First-principles data

We ran ωB97M-V//r²SCAN+rVV10 on the etch step (*N)SiF3 + HF(g) + HF(g) → *NH + HF(g) + SiF4(g) (HF breaking the last Si-N back bond, with a second HF as the proton's relay; once the site has reacted with 2 HF; the site also has a dative bond) on β-Si3N4(0001) passivated by 6.0 NH2 and 6.0 NH per nm² (surface unit cell of 1.50 nm²) (remark: not checked against measurements; the reference surface relaxed to a lower form) and found that its net reaction energy including product desorption, relative to the separated reactants is -0.56 eV, its reaction energy from the separated reactants to the adsorbed products, before desorption is -1.94 eV and its energy to desorb both gaseous products is 1.38 eV.
We ran optB88-vdW//rev-vdW-DF2 on the reaction Ti(N(CH3)2)2Cl2* + Si* → Ti(N(CH3)2)2Cl* + SiCl* on Si-terminated C49-TiSi2(021) (axes a < c < b) (remark: this method puts whole depositions too far uphill) and found that its energy change of the surface reaction, each species adsorbed on its own is -0.14 eV.
When the reaction Si-Si + HBr → Si-Br + H-Si of one molecule with one Si-Si bond in amorphous SiC:H with a hydrogen content of 42 at.% (simulation cell Si40C44H60) (at one 2.39 Å bond picked for a low transition state, for a low product and as typical, with the attacked Si bonded to 2 C and 2 Si, and the leaving Si to 1 H, 2 C and 1 Si at angles of 98°, 116° and 116° to the bond) is calculated with r²SCAN+rVV10 (remark: this method missed its lab check on reaction energies; the glass is a bond-switching model), the energy change on reaction, starting from the free gas and the gas-free glass (negative when favoured) is -0.41 eV.
We ran optB88-vdW//rev-vdW-DF2 on the H-transfer step from adsorbed CHC to the Ir(100) surface, CHC* → C2* + H* (remark: not checked against measurements) and found that its energy change of the surface reaction, each species adsorbed on its own is 0.73 eV.
When the AlH2I–H bond-breaking step AlH3I* → AlH2I* + H* on Al-terminated D023-ZrAl3(110) is calculated with rev-vdW-DF2 (remark: this method puts whole depositions too far uphill), the energy change of the surface reaction, each species adsorbed on its own is -0.21 eV.
When CH3OH* dissociation into CH3* and OH* on O-precovered Ru(0001) (11.8 O/nm²) (1.02 nm² surface supercell) is calculated with RPBE//rev-vdW-DF2 (remark: not checked against measurements), the energy change of the surface reaction, each species adsorbed on its own is 0.59 eV.
When the reaction O-SiH2(NEt2)* + OH → O-SiH(NEt2)(OH)* + H (ligand's substitution by a radical; following O-H* + SiH2(NEt2)2 → O-SiH2(NEt2)* + HNEt2; the grafted Si is bonded to one O of the surface) on hydroxylated (101) surface of α-cristobalite SiO2, 4.9 OH nm⁻², all single silanols (surface cell area 1.63 nm²) is calculated with rev-vdW-DF2//r²SCAN+rVV10 (remark: not checked against measurements), the overall reaction energy, from separated reactants to separated products is -1.78 eV and the reaction energy from separated reactants to adsorbed products, before desorption is -1.72 eV.
When the reaction Co(CH2CHCH2)(CO)3* → Co(CO)3* + CH2CHCH2* on Co(0001) is calculated with rev-vdW-DF2 (remark: this method puts whole depositions too far uphill; a ligand is bound by another atom than usual), the energy change of the surface reaction, each species adsorbed on its own is -0.56 eV.
We ran rev-vdW-DF2 on Zn(C2H5)(dmap)* dissociation to Zn(C2H5)* + dmap* on Ni(111) (dmap: 1-dimethylamino-2-propoxide) (remark: this method puts whole depositions too far uphill) and found that its energy change of the surface reaction, each species adsorbed on its own is -0.35 eV.
We ran rev-vdW-DF2 on the MoI4 + SiH3 → MoI3 + SiH3I reaction with all species adsorbed on Si-terminated Mo5Si3(110) (remark: this method puts whole depositions too far uphill) and found that its energy change of the surface reaction, each species adsorbed on its own is -1.14 eV.
When Si3H8* + F* → SiH3SiH2SiH2* + HF* on Mo/Si-terminated tetragonal MoSi2(110) is calculated with RPBE//rev-vdW-DF2 (remark: not checked against measurements; an adsorbate has partly split; a bond is so stretched that an adsorbate may be little more than its pieces), the energy change of the surface reaction, each species adsorbed on its own is 0.74 eV.
When the reaction Si-N + HCl → Si-Cl + H-N of one molecule with one Si-N bond in amorphous SiCN:H dielectric whose H atomic fraction is 21% (represented by Si46N32C26H28) (at one 1.71 Å bond picked for a low transition state and as typical, with the attacked Si bonded to 1 H and 3 N, and the leaving N to 1 H and 2 Si at angles of 92° and 131° to the bond) is calculated with r²SCAN+rVV10 (remark: this method missed its lab check on reaction energies; the glass is a bond-switching model; this glass's gap and easiest reactions may be those of defects; the attacked bond doesn't fully break), the energy change on reaction, starting from the free gas and the gas-free glass (negative when favoured) is -1.19 eV.